FePdSi$_{4}$ in #166, neutral $\mathrm{V_{Pd}}$, vs. pure elements, 24 atoms/cell | SCAN (remark: doubtful: it includes the strain energy of another functional's geometry) | formation energy: 3.05 eV